gaseous SnMe3(O2CH) (name: (formato)trimethyltin) was studied in binary-encounter-Bethe (BEB) theory on G0W0 levels//ωB97X-D3(BJ) (remark: not checked against measurements), where its electron energy at the peak of the ionization cross section equals 76 eV.
Within r2SCAN+rVV10, an Fe_4 cluster adsorbed on the α-cristobalite SiO2(101) surface at a coverage of 4.9 single silanols/nm² (most stable cluster geometry obtained, surface reaction not included) (remark: this method missed its lab check; may include a change of the surface itself; rests on an intact structure that is metastable against reacting with the surface) is found to have a binding energy per atom against isolated adatoms (positive if bound) of 1.39 eV, an energy to detach one atom as an isolated adatom of 2.33 eV, an energy per atom relative to the bulk metal of 2.68 eV, a binding energy per atom against free atoms (positive if bound) of 2.20 eV and an energy to split into adsorbed clusters of 2 and 2 atoms of 3.08 eV.
Within r2SCAN, an In atom (bonded to 5 O; 3.76 Å from the defect) at an O vacancy (charge 0; the missing O was bonded to 1 In, 1 Ga and 1 Zn; nearest metals Ga at 1.6 Å, In at 1.6 Å, Zn at 2.0 Å, In at 3.3 Å and Zn at 3.4 Å) in amorphous 2:1:2 indium-gallium-zinc oxide (remark: not checked against measurements; a learned potential made the glass; with the core hole its sign may differ) is found to have an initial-state In 1s binding-energy shift (relative to its element's mean in the defect-free film) of 0.33 eV and an initial-state In 1s binding-energy shift (relative to the same atom without the defect) of -0.10 eV.
cubic rocksalt (B1) ZnO doped with indium on 8.33% of the cation sites, charge-balanced by vacancies on 4.17% of the cation sites (fully relaxed, single Zn42In4O48 SQS) was studied in r2SCAN+rVV10 (remark: not checked against measurements), where its lattice constant a equals 4.289 Å.
Within PBEsol, an isolated Pd adatom on Al(100) (remark: the same calculation in r2SCAN+rVV10 missed its lab check on barriers; the adatom is partly embedded, or the surface buckles under it) is found to have a hopping diffusion barrier in the easiest direction of 1.513 eV.
A Ga atom (with a share of the trapped electrons; neighbours O at 1.87, 1.93 and 2.10 Å; H at 1.82 Å; nearest metal In at 2.77 Å; 1.59 Å from the defect) at an O vacancy holding one H (charge -1; as H on metal; the missing O was bonded to 2 In and 1 Ga; nearest metals Ga at 1.6 Å, In at 1.7 Å, In at 2.4 Å, Zn at 3.3 Å and Zn at 3.7 Å) in amorphous 5:1:6 indium-gallium-zinc oxide was studied in r2SCAN (remark: not checked against measurements; a learned potential made the glass; it may ionize in a larger cell; metals trap two of the electrons, and in HSE06 such forms are almost never as stable as charge +1; without the cell's charged background, about 0.2 eV higher per unit of positive charge; with the core hole its sign may differ), where its initial-state Ga 1s binding-energy shift (relative to its element's mean in the defect-free film) equals 0.29 eV and its initial-state Ga 1s binding-energy shift (relative to the same atom without the defect) equals 0.23 eV.
Within r2SCAN, the Si adatom on the Si termination of C49-ZrSi2(130) (bulk-terminated, minimum-surface-energy termination) (remark: not checked against measurements; a lower path may exist; this ideal face wouldn't be stable in equilibrium) is found to have a Vineyard attempt frequency (across [001]) of 210 THz and a magnitude of the saddle's imaginary frequency (across [001]) of 3.6 THz.
Within ωB97M-V without VV10//ωB97X-D3(BJ), gaseous Mn(OH)(Me-amd) (name: (N,N'-dimethylacetamidinato)(hydroxo)manganese) is found to have a dipole moment of 3.80 D.
Al(CH3CH(CH2)CH3)3 adsorbed on Al/Ni-terminated NiAl(110) precovered with 1.8 CH3CH(CH2)CH3 per nm² (in-plane cell area 1.64 nm²) was studied in rev-vdW-DF2 (remark: this method missed its lab check on clean surfaces; an adsorbed state may be short-lived), where its adsorption energy (negative if bound) equals -1.38 eV.
Bi substituting for Se in triclinic Ge4S3Se (space group P-1, triclinic) (ordered phase of the alloy) was studied in r2SCAN+rVV10, where its unpaired electrons (charge 0) equals 1, its unpaired electrons (charge -1) equals 0.0 and its local moment on the Bi atom (charge 0, in its PAW sphere) equals 0.30 μB.
Within harmonic transition-state theory on RPBE//rev-vdW-DF2, SiH3N(CH3)2* → N(CH3)2* + SiH3* on silicon-terminated tetragonal WSi2(112) with 18.5 preadsorbed W/nm² (in-plane cell area 1.24 nm²) (remark: the barrier may be too high, as the path starts above the reactants' lowest state; the layer is metastable; may be too fast, as any rise to the separated fragments isn't counted; further bonds break past the saddle) is found to have a log10 of the reaction probability per collision from the gas (300 °C) of 0.0.
Within r2SCAN-D4/SMD//B3LYP-D4, the cleavage of the In–As bond by H2SO4 in water for the In(OH)2(H2O)-AsH2 cluster model of InAs (with 3 extra waters treated explicitly, 1 mol L⁻¹ preassembled etchant, metal first coordinates the incoming group) (remark: this method missed its lab check; the metal has fewer neighbors than in many solids, so may react far more easily than its film; the metal may hold too few waters; ωB97M-V's barriers on metals are below measured ones) is found to have a log10 of the Eyring rate per bond in s⁻¹ (25 °C, 1 mol/L of preassociated etchant) of -1.6.
Within LAK with a full core hole on r2SCAN geometries, an O atom (neighbours Zn at 1.94 Å (which has 4 O), Zn at 2.02 Å (4 O), Zn at 2.13 Å (3 O), In at 2.15 Å (5 O); 2.59 Å from the defect) at an O vacancy (charge 0; the missing O was bonded to 1 In and 3 Zn; nearest metals Zn at 1.5 Å, Zn at 1.6 Å, Zn at 1.6 Å, In at 2.4 Å and Zn at 3.6 Å) in amorphous In-Ga-Zn oxide (In:Ga:Zn = 1:1:4) (1 eV broadening, energy scale calibrated to ZnO's measured peak) (remark: such values missed their lab check; a learned potential made the glass) is found to have an onset of the O K-edge absorption (where the cross-section reaches 0.25 Mb) of 531.75 eV, a centroid of the O K-edge absorption (over 528 to 548 eV) of 538.40 eV, a peak energy of the O K-edge absorption (1st of 2 peaks) of 534.3 eV and a peak energy of the O K-edge absorption (2nd of 2 peaks) of 542.3 eV.
Au on Ge's site in cristobalite-like GeSe2 (space group I-42d) was studied in r2SCAN+rVV10, where its distance from the Au atom to its nearest neighbour, Se (charge -1) equals 2.50 Å, its displacement of the Au atom from the lattice site (charge -1) equals 0.04 Å, its distance from the Au atom to its nearest neighbour, Se (charge -2) equals 2.53 Å, its displacement of the Au atom from the lattice site (charge -2) equals 0.09 Å, its distance from the Au atom to its nearest neighbour, Se (charge -3) equals 2.45 Å and its displacement of the Au atom from the lattice site (charge -3) equals 0.81 Å.
the elementary step N2H4* → NH2NH* + H* on the Rh(111) surface precovered by 2.5 Me-amd nm⁻² (1.57 nm² cell, Me-amd: N,N'-dimethylacetamidinate) was studied in r2SCAN+rVV10//rev-vdW-DF2 (remark: the same calculation in rev-vdW-DF2 missed its lab check on clean surfaces' barriers; the slab's lower magnetic state isn't used; the clean surface's cell may differ in width), where its energy of the transition state less that on the clean surface, both relative to the gas equals 0.20 eV.
An A-step kink (close-packed edge, square microfacet) on (111) terraces of cubic Co (space group Fm-3m, cubic) (from the unreconstructed (9 7 13) vicinal surface, kink spacing 6.1 Å, terrace width 8.2 Å) was studied in r2SCAN+rVV10 on rescaled PBEsol geometries (remark: this method missed its lab check), where its kink formation energy equals 205 meV, its mean distance between thermal kinks (estimated at 25 °C for independent kinks) equals 360 nm, its mean distance between thermal kinks (estimated at 200 °C for independent kinks) equals 19 nm and its mean distance between thermal kinks (estimated at 400 °C for independent kinks) equals 4.4 nm.